Computed values

| formula | symmetry | functional | remark | total magnetic moment per atom [μB/atom] |
|---|---|---|---|---|
| NiAs-type CrSb | - | DFT (r2SCAN) | - | 0.00 |
| scheelite-type ThGeO4 | - | hybrid DFT (HSE06) | - | 0.00 |
| InSiSe3 | R-3, No. 148 | HSE06+D3 | - | 0.00 |
| In2SnTe | I-42d, No. 122 | r2SCANh | - | 0.00 |
| Bi2Si2O7 | C2/m, No. 12 | hybrid DFT (HSE06) | - | 0.00 |
| TlIn9Sn2 | P6/mmm | r2SCAN+rVV10 | - | 0.00 |
| Sm2O3 | Immm, No. 71 | r2SCAN+rVV10 | 4f moments left out | 0.00 |
| CuGeO3 | P-1, No. 2 | r2SCAN+U+rVV10 | - | 0.00 |
| Ac4GeTe3 | Cmmm, No. 65 | DFT (r2SCAN) | - | 0.00 |
| In2TeO6 | P42/mnm, No. 136 | DFT (r2SCAN) | - | 0.00 |
| UPtGa5 | P4/mmm, No. 123 | DFT (r2SCAN) | - | 0.00 |
| Ca7Zr4VO16 | Cm, No. 8 | DFT (r2SCAN) | the magnetic order is undecided | 0.11 |
| Y2Si4CN6 | P21/c, No. 14 | DFT (r2SCAN) | - | 0.00 |
| Ag2CuCoO4 | P2/m | r2SCAN+U | - | 0.00 |
| Gd3ZnO | Pm-3m | DFT (r2SCAN) | - | 0.00 |
| BaSrCo2O6 | P-6m2, No. 187 | DFT (r2SCAN) | the magnetic order is undecided | 0.20 |
| ZnIn2SnP4 | I-4, No. 82 | DFT (r2SCAN) | - | 0.00 |
| Al7RhTi8N16 | P-1, No. 2 | DFT (r2SCAN) | the magnetic order is undecided | 0.00 |
| FeB-type HfSi | Pnma, No. 62 | r2SCAN+rVV10 | - | 0.00 |
| Co6GeSi | P4/mmm, No. 123 | DFT (r2SCAN) | - | 1.11 |
| YTaPt6 | P4/mmm, No. 123 | DFT (r2SCAN) | - | 0.00 |
| InGeTe3 | P-31m | r2SCAN+rVV10 | - | 0.00 |
| Sc4SnTe3 | I4/mmm, No. 139 | r2SCAN+rVV10 | - | 0.00 |
| Ti5Fe3 | Im-3m | DFT (r2SCAN) | - | 0.16 |